Simulation summary

VO2 [I41/amd] by RPA@r2SCAN -> ΔE$_f$ -2.39 eV/atom [experiment: VO2 (distorted TiO2 type, P21/c): formation enthalpy -718 kJ/mol]
SnZn$_5$SeTe$_5$ [Cm, monoclinic] by DFT (r2SCAN) -> ΔE$_f$ -0.37 eV/atom
Ba$_2$BiSbO$_6$ [Cm, monoclinic] by DFT (r2SCAN) -> ΔE$_f$ -2.24 eV/atom
intermetallic TaRuCoGa [P$\bar{4}$3m, cubic] by hybrid DFT (HSE06) (remark: doubtful: it includes the strain energy of another functional's geometry) -> ΔE$_f$ -0.60 eV/atom
intermetallic Co$_5$Mo$_3$ [P4/mmm, tetragonal] by LAK (remark: not the ground state; doubtful: it includes the strain energy of another functional's geometry) -> ΔE$_f$ 0.24 eV/atom
PtRe2Se2Te4 [P-6m2] by rev-vdW-DF2 -> ΔE$_f$ 0.17 eV/atom
intermetallic ScCuZnAl [F$\bar{4}$3m, cubic] by DFT (PBEsol) -> ΔE$_f$ -0.40 eV/atom
CaOF [C2/m] by LAK -> ΔE$_f$ -3.30 eV/atom